Calculated properties

At the r2SCAN level, the (010) surface of TaNbP2 in Pc (9.4 Å film) shows a surface energy σ of 2.39 J m⁻².

At the r2SCAN+D3(BJ)-ATM level, the (100) surface of CdSnO2 in P21/m (11.9 Å film) (remark: doubtful: it includes the strain energy of another functional's geometry) shows a surface energy σ of 0.72 J m⁻².

At the r2SCAN level, a (110)-oriented Au3InSb2 surface in I4/mmm, tetragonal (8.4 Å thick film) shows a surface energy σ of 0.41 J m⁻².

At the r2SCAN level, a (101)-oriented Rh2AgSn2 surface in P4/mbm, tetragonal (11.4 Å thick film) shows a surface energy σ of 1.26 J m⁻².

At the PBEsol level, a (010)-oriented MgTe2 surface in Pnnm, orthorhombic (10.6 Å thick film) shows a surface energy σ of 0.36 J m⁻².

At the HSE06 level, a (10-10)-oriented BaRh2Sn surface in P63/mmc, hexagonal (11.8 Å thick film) (remark: doubtful: it includes the strain energy of another functional's geometry) shows a surface energy σ of 1.21 J m⁻².

According to r2SCAN, a (100)-oriented Ba4SbBiO surface in I4mm, tetragonal (7.8 Å thick film) has a surface energy σ of 0.65 J m⁻².

According to r2SCAN+D3(BJ)-ATM, a (100)-oriented In3GaP4 surface in I-42m, tetragonal (8.7 Å thick film) has a surface energy σ of 1.19 J m⁻².

At the PBEsol level, the (110) surface of Pd2B in Pnnm (13.8 Å film) shows a surface energy σ of 1.59 J m⁻².

At the HSE06 level, a (101)-oriented AuGaSe2 surface in P42/m, tetragonal (4.4 Å thick film) shows a surface energy σ of 0.24 J m⁻².

At the PET-OMat-S (machine-learned potential) level, a (101)-oriented La3Cr2N6 surface in I4/mmm, tetragonal (3.7 Å thick film) shows a surface energy σ of 0.92 J m⁻².

At the Stillinger-Weber (force field) level, a (100)-oriented HgZn4S3Se2 surface in Imm2, orthorhombic (7.9 Å thick film) shows a surface energy σ of 0.96 J m⁻².

At the r2SCAN level, the (110) surface of TaO2 in I41/a (6.8 Å film) shows a surface energy σ of 1.01 J m⁻².

According to PBEsol+SOC, the (10-10) surface of Ti2Mn3Si in P63/mmc (4.1 Å film) has a surface energy σ of 3.01 J m⁻².

According to PBEsol, the (010) surface of TiMo2NbC4 in C2/m (6.1 Å film) has a surface energy σ of 3.16 J m⁻².

At the r2SCAN level, a (010)-oriented CaH2F4 surface in Fddd, orthorhombic (7.5 Å thick film) shows a surface energy σ of 0.50 J m⁻².

According to PBEsol, the (110) surface of PuTe in Fm-3m (10.9 Å film) has a surface energy σ of 0.95 J m⁻².

According to r2SCAN, a (110)-oriented InGaSb2 surface in Pmn21, orthorhombic (8.7 Å thick film) has a surface energy σ of 0.61 J m⁻².

At the HISS level, a (001)-oriented SrAgVTe3 surface in P21/m, monoclinic (9.4 Å thick film) (remark: doubtful: it includes the strain energy of another functional's geometry) shows a surface energy σ of 0.22 J m⁻².

According to PBEsol, a (100)-oriented CsKS surface in P4/nmm, tetragonal (12.6 Å thick film) has a surface energy σ of 0.25 J m⁻².

At the PET-OMat-S (machine-learned potential) level, a (001)-oriented CoPSe surface in Pbca, orthorhombic (5.5 Å thick film) shows a surface energy σ of 0.41 J m⁻².

At the PBEsol level, a (11-20)-oriented In4P3As surface in P3m1, trigonal (6.3 Å thick film) shows a surface energy σ of 0.62 J m⁻².

According to HSE06, a (11-20)-oriented Ce2O2S surface in P-3m1, trigonal (5.9 Å thick film) (remark: doubtful: it includes the strain energy of another functional's geometry) has a surface energy σ of 0.93 J m⁻².

At the r2SCAN level, the (001) surface of Y2Se3 in Fddd (6.0 Å film) shows a surface energy σ of 0.58 J m⁻².